Computed values

r2SCAN gives PdSn₂Sr [Cmcm] a mean Bader basin volume V_Bader of Sr of 20.3 Å^3, a mean Bader basin volume V_Bader of Pd of 23.4 Å^3 and a mean Bader basin volume V_Bader of Sn of 29.1 Å^3. r2SCAN gives Au4Sn2GeBi [I4/mmm] a width of the hyperbolic region of 0.00 eV and an interband ε_2 averaged over 800–2500 nm of 43. r2SCAN+rVV10 predicts that InMn₂Se₆Tl₂ [C2/m] has a Mn-projected spin moment magnitude from a calculation with spin-orbit coupling of 3.72 Bohr magnetons and a net μ_spin (SOC) of 7.05 μB per formula unit. r2SCAN predicts that Ba₃In₂Mg₂ [Pbcm] has an enthalpy of formation of -0.4 eV/atom. r2SCAN gives RbK2OsO4 [I-4m2] an Os-projected spin moment magnitude from a calculation with spin-orbit coupling of 0.32 Bohr magnetons. r2SCAN predicts that AlCu₃ [Immm] has a 44 component of the elastic stiffness tensor in Voigt notation of 90.8 GPa, a 55 component of the elastic stiffness tensor in Voigt notation of 95.8 GPa and a 66 component of the elastic stiffness tensor in Voigt notation of 111 GPa. r2SCAN+U predicts that Cr₂O₃ [R3̄c] has an EFG V_zz (Cr) of -0.007 ×10²¹ V/m², a (V_xx − V_yy)/V_zz at the Cr site of 0.00, a Cr quadrupolar coupling constant C_Q (absolute value) of 0.027 MHz, a highest Cr NQR frequency of 0.013 MHz, an EFG V_zz (O) of -4.00 ×10²¹ V/m² and a (V_xx − V_yy)/V_zz at the O site of 0.36. r2SCAN predicts that Ag₂Au₈Y [C2/m] has a per-atom electron population of the occupied Y(4d) states of 2.3, an Y 4d-band center vs. E_F (occupied states) of -3.45 eV, a per-atom electron population of the occupied Ag(4d) states of 9.9, an Ag 4d-band center vs. E_F (occupied states) of -4.55 eV, a per-atom electron population of the occupied Au(5d) states of 9.7 and an Au 5d-band center vs. E_F (occupied states) of -4.48 eV. r2SCAN + SOC predicts that CuFe₂NNi [P4/mmm] has a magnetic anisotropy energy density of 1.89 MJ/m³, a MCA energy of 0.31 meV per magnetic atom, a magnetic anisotropy field H_K of 3.7 T, a magnetic hardness parameter of 1.21, a theoretical limit of the magnetic energy product (BH)_max of 320 kJ/m³ and a spin magnetization of 1.27 T. r2SCAN gives AlCaO₆ScSi [C2] a mean Bader basin volume V_Bader of Ca of 11.8 Å^3, a mean Bader basin volume V_Bader of Sc of 8.3 Å^3, a mean Bader basin volume V_Bader of Al of 3.5 Å^3, a mean Bader basin volume V_Bader of Si of 2.8 Å^3 and a mean Bader basin volume V_Bader of O of 15.1 Å^3. r2SCAN+rVV10 gives AuBrCsI₂ [I4/mmm] an average Cs Bader charge of 0.85 e, an average Au Bader charge of 0.16 e, an average I Bader charge of -0.27 e and an average Br Bader charge of -0.47 e. r2SCAN gives CoGe₃Nd [I4mm] an atomic volume of 18 Å³/atom. r2SCAN+rVV10 predicts that La5AgSe8 [I-4] has an in-plane electron effective mass m*_ab of 0.68 mₑ and a conduction-band effective mass along c of 1.4 mₑ. r2SCAN predicts that alpha-AgO₃V [C2/c] has a K/G of 4.27, a longitudinal sound velocity of 3.39 km s⁻¹, a transverse elastic wave velocity v_t of 1.43 km s⁻¹, an average sound velocity of 1.62 km s⁻¹, a T_D of 198 K and a κ_ph,min of 0.59 W/(m·K). r2SCAN+rVV10 predicts that Br₇CsSb₂ [P1̄] has an energy spacing of the two uppermost valence bands of 0.03 eV. r2SCAN+U predicts that Ba2AgNi3F12 [C2/m] has a per-atom electron population of the occupied Ag(4d) states of 9.3, a VBM-referenced center of mass of the occupied Ag 4d partial DOS of -2.84 eV, a per-atom electron population of the occupied Ba(5p) states of 5.9, a VBM-referenced center of mass of the occupied Ba 5p partial DOS of -10.77 eV, a per-atom electron population of the occupied Ni(3d) states of 8.1 and a VBM-referenced center of mass of the occupied Ni 3d partial DOS of -1.93 eV. r2SCAN+rVV10 predicts that Ba2InBiSb [P21/m] has a calculated bandgap of 0.0 eV. r2SCAN+rVV10 predicts that SbVW [I4/mmm] has a per-atom electron population of the occupied Sb(5p) states of 3.4 and a Sb 5p-band center vs. E_F (occupied states) of -3.40 eV. r2SCAN+U+rVV10 gives Ba₂Cl₆Ni [P2₁/c] a largest sphere-integrated spin magnetic moment of 1.68 Bohr magnetons, a splitting between spin-up and spin-down bands averaged over the top 1 eV of filled states of 0.013 eV, an average spin splitting within 1 eV above the conduction band minimum of 0.002 eV and an E(best non-AM order) − E(best AM order) of 0.4 meV per magnetic atom. r2SCAN+rVV10 predicts that CsAg2OsBr8 [P-1] has a shortest Os–Br bond length of 2.45 Å, a shortest Ag–Br bond length of 2.65 Å and a shortest Cs–Br bond length of 3.58 Å. r2SCAN predicts that Sc₅Zr₃ [Cmmm] has an interband contribution to ε_2 at 3 eV of 11 and an interband contribution to ε_2 at 5 eV of 4.9. r2SCAN predicts that HgO₂Pt [R3̄m] has a width of the hyperbolic region of 0.00 eV and an interband ε_2 averaged over 800–2500 nm of 28. r2SCAN+rVV10 predicts that BiF₅N₂ [Immm] has a N quadrupolar coupling constant C_Q (absolute value) of 5.63 MHz and a highest N NQR frequency of 4.24 MHz. r2SCAN gives AsCuOTh [P4/nmm] a CIE 1976 lightness of 72, a CIELAB red-green coordinate a* of -1, a CIELAB b* of -2 and a C* value in CIELAB color space of 2. r2SCAN predicts that Sr2PtAu [P21/m] has an incompressibility of 50 GPa. r2SCAN predicts that the 119Sn Mössbauer spectrum of Mg₂Sn₂Y [Cmcm] has a mean IS (vs. CaSnO₃ or SnO₂) of 2.15 mm/s. r2SCAN gives Ga₂Ta₂Y [I4/mmm] an average Y Bader charge of 1.67 e, an average Ta Bader charge of 0.29 e and an average Ga Bader charge of -1.13 e. r2SCAN gives CuGd₃S₇Sn [P6₃] a 11 component of the elastic stiffness tensor in Voigt notation of 113 GPa, a 12 component of the elastic stiffness tensor in Voigt notation of 38.0 GPa, a 13 component of the elastic stiffness tensor in Voigt notation of 48.5 GPa, a 33 component of the elastic stiffness tensor in Voigt notation of 70.6 GPa and a 44 component of the elastic stiffness tensor in Voigt notation of 32.1 GPa. r2SCAN gives Y3CoNi3 [C2/m] an average Y Bader charge of 1.56 e, an average Co Bader charge of -0.81 e and an average Ni Bader charge of -1.29 e. r2SCAN shifted to the HSE06 gap predicts that B₄O₁₂PuSc₃ [C2] has a long-wavelength refractive index of 1.77, an ε_∞ of 3.14, a refractive index n (λ = 589 nm) of 1.79, a Δn (long-wavelength limit) of 0.063, a refractive-index anisotropy at 589 nm of 0.066 and an Abbe number V_d of 60. r2SCAN+rVV10 gives Br₈CsLaSn₂ [P1̄] a per-atom electron population of the occupied Cs(5p) states of 6.0, a VBM-referenced center of mass of the occupied Cs 5p partial DOS of -7.10 eV, a per-atom electron population of the occupied La(5d) states of 1.6, a per-atom electron population of the occupied La(4f) states of 0.2, a VBM-referenced center of mass of the occupied La 4f partial DOS of -1.34 eV and a per-atom electron population of the occupied Sn(5s) states of 1.9. r2SCAN gives NiS₄TiV [Cm] an energy above the ground-state hull of 5 meV/atom, an E_coh of 4.88 eV/atom and a calculated density of 4.15 g cm⁻³.